Simulation summary

FeTa5 in #123; DFT-PBEsol; bulk modulus B0 215 GPa
Cu2PdPt8 in #12; EAM (force field); bulk modulus B0 266 GPa
Pt3TaMg2 in #123; MACE-MPA-0 (machine-learned potential); bulk modulus B0 150 GPa
M'-TaLuO4; MACE-MPA-0 (machine-learned potential) (remark: doubtful: this method may have relaxed the cell to another structure than the given one); bulk modulus B0 135 GPa
Zn3Mg2S3Te2 in #160; DFT-PBEsol; bulk modulus B0 56 GPa
Sn3Au3Ca in #11; DFT-PBEsol; bulk modulus B0 59 GPa
chalcopyrite AlAgSe2; DFT-r2SCAN; bulk modulus B0 60 GPa
Ta2Ti2C3 in #12; DFT-PBEsol; bulk modulus B0 236 GPa
AuRh2La2 in #10; DFT-r2SCAN; bulk modulus B0 84 GPa
Ni3CoPt4Mn in #44; SevenNet-0 (machine-learned potential); bulk modulus B0 205 GPa
AlGa2In3P4Sb2 in #8; PET-MAD-S 1.6 (machine-learned potential); bulk modulus B0 59 GPa
NiPt2Fe3 in #12; DFT-r2SCAN; bulk modulus B0 204 GPa